Calculated properties

r2SCAN+rVV10 predicts that an O atom (in C4H10GaO3; bonded to H and O; donating an H bond to O) of the adsorbed product of the step O-GaEt2* + O3 → O-GaEt(CH2CH2-OOOH)* (earlier: GaEt3 binds at O-H and loses Et as C2H6) on α-cristobalite SiO2(101) surface with 4.9 single silanol groups per nm² (adsorbate coverage of 0.61 per nm²) (remark: the product may have lower forms) has a d_O-H of 0.99 Å, a d(O–O) of 1.43 Å, a H···O distance as donor D in D–H···O of 1.73 Å and a Δz above the uppermost heavy atom of the adsorbate-free surface of 1.4 Å.
r2SCAN predicts that an O atom (bonded to 1 In, 2 Ga and 1 Zn; 3.29 Å from the defect) at an O vacancy holding one H (charge +1; as H on metal; the missing O was bonded to 2 In, 1 Ga and 1 Zn; nearest metals Zn at 2.0 Å, In at 2.2 Å, In at 2.3 Å, Ga at 2.5 Å and In at 3.3 Å) in amorphous In-Ga-Zn-O (In:Ga:Zn = 1:2:1) (remark: not checked against measurements; a learned potential made the glass; without the cell's charged background, about 0.2 eV higher per unit of positive charge; with the core hole its sign may differ) has an initial-state O 1s core-level binding energy shift relative to the O average in the defect-free film of 0.08 eV and an initial-state O 1s core-level shift (CLS) from the same atom's binding energy in the pristine structure of -0.01 eV.
binary-encounter-Bethe (BEB) theory on G0W0 levels//ωB97X-D3(BJ) predicts that gaseous GeCl2(NMe3) (name: dichloro(trimethylamine)germanium) (remark: not checked against measurements) has a Maxwell-averaged electron ionisation rate coefficient ⟨σv⟩ at Te = 2 eV of 6.8e-16 m³/s, a Maxwell-averaged electron ionisation rate coefficient ⟨σv⟩ at Te = 3 eV of 5.3e-15 m³/s, a Maxwell-averaged electron ionisation rate coefficient ⟨σv⟩ at Te = 5 eV of 3.3e-14 m³/s and a Maxwell-averaged electron ionisation rate coefficient ⟨σv⟩ at Te = 10 eV of 1.6e-13 m³/s.
r2SCAN+rVV10 on rescaled rev-vdW-DF2 geometries predicts that a single Ru_Si substitutional defect in the first atomic layer of C54-TiSi2(131) with mixed Si/Ti termination (a < b < c setting) (remark: the same calculation in rev-vdW-DF2 missed its lab check on pure metals) has a substitutional energy of Ru at the Si site (μ_Ru and μ_Si from the pure solids) of 1.07 eV and a solute segregation energy (zero at the corresponding site 4.6 Å deep, negative where this site is more stable) of -0.36 eV.
r2SCAN+rVV10 gives a polar orthorhombic Hf0.5Zr0.5O2(001) thin film (space group Pca2_1) with rhodium (001) top and bottom electrodes shorted together (tFE = 8 cation layers, ordered alloy, Rh (FCC) strained to match the FE, single domain, abrupt metal/FE interfaces, P = 0 for cubic fluorite) (remark: this method missed its lab check; the electrode is strained by up to 6.2%; an electrode reconstructed; includes any change in the interface's bonding) a change in the interfacial barrier EC − EF on ferroelectric switching (P away from minus toward the electrode) of -0.68 eV and an effective charge-screening length l_eff of -0.048 Å.
PBEsol ΔSCF on r2SCAN+rVV10 geometries gives a surface Cu atom (bonded to 7 Cu, and to Zn of the adsorbate; level with the adsorbate-free surface's top heavy atom; one of 4 alike) beside the adsorbed product of the step ZnEt2 → ZnEt* + Et* on clean Cu(110) (adsorbate coverage of 0.93 per nm²) (remark: its lab check passed, but had no case like this; the product may have lower forms) a binding energy of the Cu 2p3/2 photoemission line (zero at the Fermi level, calibrated using one measured line) of 932.53 eV and a ΔBE(Cu 2p3/2) vs. the substrate peak of -0.28 eV.
r2SCAN predicts that Sn on Ga's site at the Ga core of the Lomer edge dislocation in GaAs (F-43m) (Burgers vector 1/2⟨110⟩, line along ⟨110⟩, glide plane (001), core structure: 5/7 ring, one defect per 16.0 Å of line) (remark: this method missed its lab check in Si; includes the potential of a charged line, which depends on the cell; the crystal between the cell's cores is strongly sheared) has a dislocation binding energy for a Fermi level 0.24 eV above the valence band maximum, positive if attractive of 0.80 eV and a dislocation binding energy for a Fermi level 0.37 eV above the valence band maximum, positive if attractive of 0.80 eV.
rev-vdW-DF2 gives Dy(C5H5)2Cl as a crystalline solid (chain structure, space group P212121, 4 formula units per primitive cell) (remark: this method missed its lab check on differences between like compounds; melting and decomposition are ignored; this method overstates metal-organics' vapor pressures, on average over tenfold; a very soft mode may overstate the entropy and pressure; this functional's sublimation energies depend on the pseudopotentials) a log₁₀[p_vap(25 °C)/Pa] of -7.8, a log₁₀[p_vap(175 °C)/Pa] of 0.7, a log₁₀[p_vap(225 °C)/Pa] of 2.3, a log₁₀[p_vap(275 °C)/Pa] of 3.7 and a sublimation temperature T_sub at a vapour pressure of 1 mmHg of 491 K.
optB88-vdW//rev-vdW-DF2 predicts that the reaction H2O2* → 2 OH* on Ir(111) precovered with 1.9 (MeCp) per nm² (slab cell with a surface area of 1.61 nm²) (remark: not checked against measurements) has a reaction energy with each species adsorbed separately of -2.55 eV.
B3LYP-D4/C-PCM predicts that the aqueous Ge–O cleavage intermediate of Ge(SiH3)3-OH (cluster model for SiGe) with HF2⁻ as the attacking species (3 further explicit waters, etchant at 1 mol/L, associative path; at this point: adduct) has a length of the Ge–O bond to the leaving group of 2.522 Å, a new-bond length d(Ge–F) of 1.895 Å and an angle of the new bond relative to the bond to the leaving group of 178 deg.
LAK on r2SCAN geometries predicts that a Zn atom (with a share of the trapped electrons; neighbours O at 1.89, 1.96 and 2.49 Å; nearest metal Ga at 2.40 Å; 1.46 Å from the defect) at an O vacancy (charge 0; the missing O was bonded to 1 Ga and 2 Zn; nearest metals Zn at 1.5 Å, Ga at 1.7 Å, Zn at 1.9 Å, Ga at 3.2 Å and In at 3.6 Å) in amorphous In-Ga-Zn oxide (In:Ga:Zn = 1:4:1) (remark: such values missed their lab check; a learned potential made the glass; includes a lasting rearrangement of the glass) has a ⁶⁷Zn quadrupole coupling constant (C_Q) of 44.1 MHz and a quadrupolar asymmetry parameter ηQ of 0.32.
HSE06//r2SCAN+rVV10 predicts that GeO2(110) (rutile, initially clean) following 1:2 O-to-Br exchange of 1.9 O/nm² (1.07 nm² slab cell) (remark: sensitive to the slab's thickness) has an Ev of the slab's upper half relative to E_vac of -7.91 eV and a lowest empty level of the top half of the slab, measured from vacuum of -4.77 eV.